Ta4RuCo (space group I422) was studied in optB88-vdW, where its volume equals 16.4 Å³ per atom.